First-principles data

orthorhombic PuRuB$_{4}$ (space group Cmmm) by r²SCAN (remark: not the ground state) -> net magnetic moment μ 0.79 Bohr magnetons per atom
NiPo (space group P63/mmc) by r²SCAN -> average volume per atom 20.2 A^3/atom
triclinic In$_{4}$Ga$_{3}$As$_{2}$Sb$_{5}$ (space group P1), $\mathrm{Ga_{As}}^{0}$ (next to 1 Ga and 5 In), relative to the pure elements, supercell of 28 atoms by PET-OMat-S (machine-learned potential) -> defect formation enthalpy ΔH$_{f}$ 0.23 eV
monoclinic Ti$_{2}$Ta$_{2}$Co$_{4}$Al$_{5}$Ni$_{3}$ (space group Cm) by PBEsol -> formation energy -0.25 eV/atom
tetragonal Y$_{2}$ZrP$_{3}$(1 0 0) surface (space group I4/mmm), 9.7-Å-thick slab by PBEsol -> surface energy 1.58 J/m²
orthorhombic Sc$_{3}$RhNi$_{2}$Ge$_{3}$ (space group Amm2) by MS0 (remark: doubtful: it includes the strain energy of another functional's geometry) -> formation energy -0.90 eV/atom
Ga3AlN4 (space group R3m) by HSE06 -> average volume per atom 11.1 A^3/atom
tetragonal AgCuSn (space group I4/mmm) by PBEsol -> lowest q = 0 optical phonon frequency ν$_{opt}$ (minus sign if imaginary) 66.28 1/cm